## Y$_{2}$MgRu$_{2}$ in I4/mmm
r2SCAN results
average interband ε$_{2}$ from 800 to 2500 nm: 25.6
mean absorption cross section per unit volume of a small sphere in water at wavelengths from 700 to 1350 nm: 6.7 μm² per μm³
mean absorption cross section per unit volume of a small sphere in water at wavelengths from 400 to 700 nm: 17.4 μm² per μm³

## Nb$_{8}$C$_{7}$ in Fm$\bar{3}$m
r2SCAN results
average interband ε$_{2}$ from 800 to 2500 nm: 33.1
mean absorption cross section per unit volume of a small sphere in water at wavelengths from 700 to 1350 nm: 6.2 μm² per μm³
mean absorption cross section per unit volume of a small sphere in water at wavelengths from 400 to 700 nm: 14.1 μm² per μm³